DFT results

amorphous oxide with a metal composition of In:Ga:Zn = 5:1:6, O atom (bonded to 2 In and 1 Zn at 1.82 to 2.10 Å), melt-quench model no. 5, without defects; HSE06 on r2SCAN geometries (remark: such values missed their lab check; a learned potential made the glass); quadrupole coupling C_Q of ¹⁷O 4.23 MHz
indium gallium oxide (amorphous, 1 In per 5 Ga), O atom (bonded to 1 In and 2 Ga at 1.88 to 2.14 Å), melt-quench model no. 8, without defects; HSE06 on r2SCAN geometries (remark: such values missed their lab check; a learned potential made the glass); quadrupole coupling C_Q of ¹⁷O 5.65 MHz
a-InGaZnO4 (cooling rate 3 K/ps), O atom (bonded to 1 In, 1 Ga and 1 Zn; 3.99 Å from the defect) at an O vacancy with one H 2.1 Å away (charge -1; as H on metal; the missing O was bonded to 2 In, 1 Ga and 1 Zn; the metals nearest to the vacant site are In at 1.3 Å, In at 2.1 Å, Ga at 2.3 Å, Zn at 2.7 Å and Ga at 3.4 Å); LAK on r2SCAN geometries (remark: such values missed their lab check; a learned potential made the glass; metals trap two of the electrons, and in HSE06 such forms are almost never as stable as charge +1); quadrupole coupling C_Q of ¹⁷O 3.47 MHz
amorphous oxide with a metal composition of In:Ga:Zn = 1:4:1, O atom (bonded to 1 Ga and 2 Zn; 3.94 Å from the defect) at an O vacancy holding one H (charge +1; as H on metal; the missing O was bonded to 2 Ga and 1 Zn; nearest metals Ga at 1.9 Å, Ga at 1.9 Å, Zn at 2.3 Å, Zn at 3.6 Å and Zn at 3.7 Å); r²SCAN (remark: such values missed their lab check; a learned potential made the glass); quadrupole coupling C_Q of ¹⁷O 3.06 MHz; field-gradient asymmetry η 0.78
indium zinc oxide (amorphous, 2 In per 1 Zn), O atom (bonded to 4 Zn at 1.89 to 2.02 Å), melt-quench model no. 3, without defects; r²SCAN (remark: such values missed their lab check; a learned potential made the glass); quadrupole coupling C_Q of ¹⁷O 2.07 MHz; field-gradient asymmetry η 0.59
amorphous oxide with a metal composition of In:Ga:Zn = 2:3:1, O atom (bonded to 1 In and 2 Ga; 3.55 Å from the defect) at interstitial H (charge -1; as a hydroxyl; nearest metals Ga at 2.3 Å, Ga at 2.4 Å, In at 2.7 Å, In at 2.8 Å and In at 3.0 Å); r²SCAN (remark: such values missed their lab check; a learned potential made the glass; metals trap two of the electrons, and in HSE06 such forms are almost never as stable as charge +1; includes a lasting rearrangement of the glass); quadrupole coupling C_Q of ¹⁷O 4.32 MHz; field-gradient asymmetry η 0.76
amorphous In-Zn oxide (In:Zn = 1:5), O atom (bonded to 1 In and 2 Zn; 3.12 Å from the defect) at an O vacancy holding one H (charge +1; as H on metal; the missing O was bonded to 1 In and 3 Zn; nearest metals In at 2.0 Å, Zn at 2.1 Å, Zn at 2.3 Å, Zn at 3.1 Å and Zn at 3.2 Å); LAK on r2SCAN geometries (remark: such values missed their lab check; a learned potential made the glass); quadrupole coupling C_Q of ¹⁷O 3.76 MHz
amorphous oxide with a metal composition of In:Ga:Zn = 3:1:1, O atom (bonded to 3 In and 1 Zn; to 3 In without the defect; 3.39 Å from the defect) at interstitial H (charge +1; as a hydroxyl; nearest metals In at 2.6 Å, Ga at 2.7 Å, In at 2.7 Å, In at 2.8 Å and In at 2.8 Å); HSE06 on r2SCAN geometries (remark: such values missed their lab check; a learned potential made the glass); quadrupole coupling C_Q of ¹⁷O -2.97 MHz